Calculated properties

According to DFT-HSE06, rutile SnO2 (space group P42/mnm) has a theoretical band gap of 2.79 eV. Measurements on SnO2 (P42/mnm) find a band gap of 3.6 eV (n-type).
According to DFT-r2SCAN, Ru4Al3In9 (space group P1) (remark: doubtful: the gap is so narrow that the bands may be crossed or inverted) has a theoretical band gap of 0.05 eV.